Simulation summary

Calculations on the reaction Mo(PhEt)2* → Mo(cyclo[C(CHCH3)CHCHCHCHCH])(PhEt)* + H* on Mo(110) precovered with 9.1 NH per nm² (1.75 nm² cell, PhEt: ethylbenzene) with harmonic transition-state theory on optB88-vdW//rev-vdW-DF2 (remark: the same calculation in rev-vdW-DF2 missed its lab check on clean surfaces' barriers; the layer rearranges into a higher form than its reference, and a lower one may exist; any barrier to entering the layer is left out; may be too fast, as any rise to the separated fragments isn't counted) yield a log₁₀ of the reaction probability per gas-surface collision at 300 °C, without blocking by the layer of -2.1.

Calculations on the dissociation of adsorbed RhCl(PF3)2 into adsorbed Rh(PF3)2 and Cl on Si-precovered Rh(111) (10.2 Si atoms per nm²) (1.57 nm² surface supercell) with harmonic transition-state theory on RPBE//rev-vdW-DF2 (remark: no saddle, as the path falls straight to the products; may be too fast, as any rise to the separated fragments isn't counted) yield a log10 of the probability of reaction per surface impingement from the gas at 300 °C of 0.0.